With DFT (r2SCAN), we obtain for an O atom (bonded to 1 In, 1 Ga and 2 Zn; 3.05 Å from the defect) at interstitial H (charge -1; as H on metal; nearest metals In at 1.8 Å, Zn at 1.9 Å, Zn at 2.1 Å, Zn at 2.3 Å and In at 3.2 Å) in amorphous InGaZnO4 (cooled at 3 K/ps) (remark: not checked against measurements; a learned potential made the glass; usually not the lowest form at this charge; includes a lasting rearrangement of the glass; without the cell's charged background, about 0.2 eV higher per unit of positive charge; with the core hole its sign may differ) an initial-state O 1s binding-energy shift (relative to its element's mean in the defect-free film) of 0.45 eV and an initial-state O 1s binding-energy shift (relative to the same atom without the defect) of 0.07 eV.